Calculated properties

Ta5RhPt4 [P4/mmm] by MACE-MPA-0 (machine-learned potential) -> elastic constant C44 124.8 GPa, Poisson's ratio (Hill average) 0.327, longitudinal speed of sound in a polycrystal 4.661 km/s, transverse speed of sound in a polycrystal 2.361 km/s, elastic Debye temperature 310.8 K
Pt3Ni4Al7 [No. 123] by MACE-MPA-0 (machine-learned potential) -> elastic constant C44 92.42 GPa, Poisson's ratio (Hill average) 0.377
Ba2TiMnSe6 [No. 164] by PBEsol (remark: not the ground state) -> elastic constant C44 -0.94 GPa, largest spin moment on one atom 2.685 μB
ScHfN2 [No. 166] by PET-OMat-S (machine-learned potential) -> elastic constant C44 163.9 GPa, Poisson's ratio (Hill average) 0.211, longitudinal speed of sound in a polycrystal 6.948 km/s, transverse speed of sound in a polycrystal 4.206 km/s, elastic Debye temperature 611.7 K
BaPdZn2 [No. 160] by MACE-MPA-0 (machine-learned potential) -> elastic constant C44 9.47 GPa, Poisson's ratio (Hill average) 0.322, longitudinal speed of sound in a polycrystal 3.151 km/s, transverse speed of sound in a polycrystal 1.615 km/s, elastic Debye temperature 183.7 K
TaWMo2 [P4/mmm] by EAM (force field) -> elastic constant C44 115.7 GPa, Poisson's ratio (Hill average) 0.311, longitudinal speed of sound in a polycrystal 5.356 km/s, transverse speed of sound in a polycrystal 2.804 km/s, elastic Debye temperature 368.6 K
ScZr3In3 [No. 176] by PBEsol -> elastic constant C44 25.10 GPa, Poisson's ratio (Hill average) 0.343, longitudinal speed of sound in a polycrystal 4.266 km/s, transverse speed of sound in a polycrystal 2.086 km/s, elastic Debye temperature 249.0 K
Nb2Mn3Al [No. 194] by SevenNet-0 (machine-learned potential) -> elastic constant C44 33.33 GPa, Poisson's ratio (Hill average) 0.386, longitudinal speed of sound in a polycrystal 5.710 km/s, transverse speed of sound in a polycrystal 2.457 km/s, elastic Debye temperature 343.0 K
Co4Ga3Ge [No. 123] by r²SCAN (remark: doubtful) -> elastic constant C44 75.69 GPa, Poisson's ratio (Hill average) 0.331, longitudinal speed of sound in a polycrystal 5.460 km/s, transverse speed of sound in a polycrystal 2.743 km/s, elastic Debye temperature 403.4 K
CuGaSi2O6 [No. 146] by MACE-MPA-0 (machine-learned potential) -> elastic constant C44 12.07 GPa, highest zone-centre vibration of the computed cell 716.6 cm⁻¹, Poisson's ratio (Hill average) 0.382
ScPtNiGa [No. 187] by MACE-MPA-0 (machine-learned potential) -> elastic constant C44 50.64 GPa, Poisson's ratio (Hill average) 0.327, longitudinal speed of sound in a polycrystal 4.561 km/s, transverse speed of sound in a polycrystal 2.315 km/s, elastic Debye temperature 305.6 K
MoInO4 [No. 109] by MACE-MPA-0 (machine-learned potential) -> elastic constant C44 62.44 GPa, highest zone-centre vibration of the computed cell 691.6 cm⁻¹, Poisson's ratio (Hill average) 0.348, longitudinal speed of sound in a polycrystal 6.622 km/s, transverse speed of sound in a polycrystal 3.199 km/s, elastic Debye temperature 459.5 K